Computed values

rev-vdW-DF2 predicts that an ordered monolayer of the thiol C12H26S (R-SH → RS* + ½ H2, R = dodecyl) on bare W(110) (4.04 molecules per nm², 2 per cell) (remark: this kind of calculation missed its lab check; such tilts were far too large) has an average tilt of the tails away from the perpendicular to the surface of 46.5 deg.

rev-vdW-DF2 predicts that an ordered monolayer of the aminosilane C16H37NSi (O-H* + R-SiMe2(NMe2) → O-SiMe2R* + HNMe2, R = dodecyl) on hydroxylated α-quartz SiO₂(0001) (9.7 geminal silanols/nm²) (1.95 × 10¹⁴ molecules/cm², 2 per cell) (remark: this kind of calculation missed its lab check; such tilts were far too large) has an average tilt of the tails away from the perpendicular to the surface of 67.5 deg.

rev-vdW-DF2 predicts that an ordered monolayer of the amine C4H11N (R-NH2 → RNH2*, R = butyl) on bare Cu(100) surface (5.26 × 10¹⁴ molecules/cm², 2 per cell) (remark: this kind of calculation missed its lab check; such tilts were far too large) has an average tilt of the tails away from the perpendicular to the surface of 24 deg.

rev-vdW-DF2 predicts that an ordered monolayer of the carboxylic acid C7H6O2 (R-COOH → RCOO* + H*, R = phenyl, H* on a surface anion) on pristine α-Al₂O₃(0001) (5.11 × 10¹⁴ molecules/cm², 2 per cell) (remark: this kind of calculation missed its lab check; such tilts were far too large) has an average tilt of the tails away from the perpendicular to the surface of 3.5 deg.

rev-vdW-DF2 predicts that an ordered monolayer of the thiol C11H24OS (R-SH → RS* + ½ H2, R = 11-hydroxyundecyl) on bare Mo(110) surface (4.09 × 10¹⁴ molecules/cm², 2 per cell) (remark: this kind of calculation missed its lab check; such tilts were far too large) has an average tilt of the tails away from the perpendicular to the surface of 44 deg.

rev-vdW-DF2 gives an ordered monolayer of the thiol C12H10S (R-SH → RS* + H*, R = biphenyl-4-yl, H* on a surface anion) on pristine m-HfO₂(001) (3.79 × 10¹⁴ molecules/cm², 2 per cell) (remark: this kind of calculation missed its lab check; such tilts were far too large) an average tilt of the tails away from the perpendicular to the surface of 40.5 deg.

rev-vdW-DF2 predicts that an ordered monolayer of the alkene C13H26 (Si-H* + R-CH=CH2 → Si-CH2CH2R*, R = undecyl) on H-passivated Si(100)-2×1 surface with H–Si–Si–H dimers (3.38 × 10¹⁴ molecules/cm², 2 per cell) (remark: this kind of calculation missed its lab check; such tilts were far too large) has an average tilt of the tails away from the perpendicular to the surface of 56 deg.

rev-vdW-DF2 predicts that an ordered monolayer of the sulfonic acid C4H10O3S (R-SO3H → RSO3* + H*, R = butyl, H* on a surface anion) on bare (101)-oriented anatase TiO₂ substrate (5.17 × 10¹⁴ molecules/cm², 2 per cell) (remark: this kind of calculation missed its lab check; such tilts were far too large) has an average tilt of the tails away from the perpendicular to the surface of 17.5 deg.

rev-vdW-DF2 predicts that an ordered monolayer of the amine C6H7N (R-NH2 → RNH2*, R = phenyl) on bare monoclinic WO3(001) (3.69 molecules per nm², 2 per cell) (remark: this kind of calculation missed its lab check; such tilts were far too large) has an average tilt of the tails away from the perpendicular to the surface of 39 deg.

rev-vdW-DF2 predicts that an ordered monolayer of the phosphonic acid C6H2F5O3P (R-PO(OH)2 → RPO3H* + H*, R = pentafluorophenyl, H* on a surface anion) on pristine Cu₂O(111) (3.23 × 10¹⁴ molecules/cm², 2 per cell) (remark: this kind of calculation missed its lab check; such tilts were far too large; a non-stoichiometric surface may be more stable; includes a rearrangement of the surface) has an average tilt of the tails away from the perpendicular to the surface of 37 deg.

rev-vdW-DF2 predicts that an ordered monolayer of the phosphonic acid C4H11O3P (R-PO(OH)2 → RPO3* + H2, R = butyl) on bare Ru(0001) (4.54 molecules per nm², 2 per cell) (remark: this kind of calculation missed its lab check; such tilts were far too large) has an average tilt of the tails away from the perpendicular to the surface of 41.5 deg.

rev-vdW-DF2 gives an ordered monolayer of the thiol C4H10S (R-SH → RS* + ½ H2, R = butyl) on pristine TiN(100) (4.48 × 10¹⁴ molecules/cm², 2 per cell) (remark: this kind of calculation missed its lab check; such tilts were far too large) an average tilt of the tails away from the perpendicular to the surface of 43 deg.

rev-vdW-DF2 gives an ordered monolayer of the phosphonic acid C4H11O3P (R-PO(OH)2 → RPO3H* + ½ H2, R = butyl) on bare Au(111) surface (3.92 × 10¹⁴ molecules/cm², 2 per cell) (remark: this kind of calculation missed its lab check; such tilts were far too large; without the herringbone reconstruction) an average tilt of the tails away from the perpendicular to the surface of 54 deg.

rev-vdW-DF2 predicts that an ordered monolayer of the silanetriol C12H28O3Si (O-H* + R-Si(OH)3 → O-Si(OH)2R* + H2O, R = dodecyl) on β-Si3N4(0001) with 6.0 OH and 6.0 NH per nm² (4 molecules per nm², 2 per cell) (remark: this kind of calculation missed its lab check; such tilts were far too large; the silanes aren't cross-linked) has an average tilt of the tails away from the perpendicular to the surface of 3 deg.

rev-vdW-DF2 predicts that an ordered monolayer of the phosphonic acid C6H7O3P (R-PO(OH)2 → RPO3H* + ½ H2, R = phenyl) on bare Ta(110) surface (4.35 × 10¹⁴ molecules/cm², 2 per cell) (remark: this kind of calculation missed its lab check; such tilts were far too large) has an average tilt of the tails away from the perpendicular to the surface of 16.5 deg.

rev-vdW-DF2 predicts that an ordered monolayer of the alcohol C8H18O (R-OH → RO* + ½ H2, R = octyl) on bare Co(0001) surface (5.44 × 10¹⁴ molecules/cm², 2 per cell) (remark: this kind of calculation missed its lab check; such tilts were far too large) has an average tilt of the tails away from the perpendicular to the surface of 22.5 deg.